| Compound | Symmetry | Case | Method | Result |
|---|---|---|---|---|
| wurtzite beryllium oxide | P63mc | Ni(Be) | DD-RSH-CAM | nearest-neighbour Ni–O distance, charge state -1 1.93 Å; off-centre displacement of the Ni atom at charge -1 0.01 Å; nearest-neighbour Ni–O distance, charge state -2 1.87 Å; off-centre displacement of the Ni atom at charge -2 0.40 Å |
| monoclinic hafnium oxide | - | Ni(Hf) | DFT-HSE06 | nearest-neighbour Ni–O distance, charge state -2 1.96 Å; off-centre displacement of the Ni atom at charge -2 0.24 Å; nearest-neighbour Ni–O distance, charge state -3 1.93 Å; off-centre displacement of the Ni atom at charge -3 0.83 Å |
| anatase titanium dioxide | - | Ni(i) | DFT-HSE06 | nearest-neighbour Ni–O distance, charge state +4 1.83 Å; nearest-neighbour Ni–O distance, charge state +3 1.78 Å; nearest-neighbour Ni–O distance, charge state +2 1.95 Å; nearest-neighbour Ni–O distance, charge state +1 1.98 Å |